- LiNaCsCl₃ (Imm2): DFT (r2SCAN) density ρ 2.74 g/cm^3, E_compound − E_competing phases 32 meV per atom, crystal binding energy relative to isolated atoms 3.32 eV atom⁻¹
- BiBaNaTe (P2₁/m): HSE06 with spin-orbit coupling bandgap calculated using HSE06 with SOC 0.25 eV, topologically nontrivial band gap calculated with HSE06 0.25 eV